DFT results

At the HSE06 level, Ir substituting for Mo in rhombohedral MoS₂ shows a nearest-neighbour distance dNN of Ir (neighbour: S), charge +1 of 2.32 Å, an Ir off-site displacement, q = +1 of 0.28 Å, a nearest-neighbour distance dNN of Ir (neighbour: S), charge 0 of 2.32 Å, an Ir off-site displacement, q = 0 of 0.30 Å, a nearest-neighbour distance dNN of Ir (neighbour: S), charge -1 of 2.27 Å and an Ir off-site displacement, q = -1 of 0.60 Å.